Calculated properties

[MACE-MPA-0+D3(BJ) (machine-learned potential)] Zr4O4Te3S (I4mm, no. 107) (remark: doubtful: it relaxed to a cell whose proportions differ from the given one's by over 8%): enthalpy of formation = -2.33 eV atom⁻¹
[PBEsol] TaMo2B2 (P4/mbm, no. 127): enthalpy of formation = -0.51 eV atom⁻¹
[vdW-DF2] NiAl2O4 (nickel aluminum oxide) (Fd-3m, no. 227): enthalpy of formation = -2.62 eV atom⁻¹ [experimental value: formation enthalpy -1915.9 kJ/mol (298 K)]
[r²SCAN+D3(BJ)] Ba2Au6SiGe (P4mm, no. 99) (remark: doubtful: it includes the strain energy of another functional's geometry): enthalpy of formation = -0.59 eV atom⁻¹
[PBEsol] Cs2AgAs (Cmcm, no. 63): enthalpy of formation = -0.37 eV atom⁻¹
[r2SCAN] Mo2AsP2 (Cm): enthalpy of formation = -0.46 eV atom⁻¹
[PET-OMAD-S (machine-learned potential)] ScPdSn (P-62m, no. 189): enthalpy of formation = -0.91 eV atom⁻¹
[HSE06] TaCrGaC (P-3m1, no. 164) (remark: doubtful: it includes the strain energy of another functional's geometry): enthalpy of formation = -0.09 eV atom⁻¹
[PBEsol] Y5SbBi4 (Immm, no. 71): enthalpy of formation = -1.01 eV atom⁻¹
[LAK] MgFe3O4 (Pm-3m, no. 221) (remark: doubtful: it includes the strain energy of another functional's geometry): enthalpy of formation = -1.72 eV atom⁻¹
[PBEsol] Fr5AuBr4 (I4/mmm, no. 139): enthalpy of formation = -1.46 eV atom⁻¹
[MACE-MPA-0 (machine-learned potential)] ZrO2 (zirconium oxide) (P4/nbm, no. 125): enthalpy of formation = -3.48 eV atom⁻¹ [experimental value: ZrO2 (monoclinic, P21/c): formation enthalpy -1100 kJ/mol (298 K)]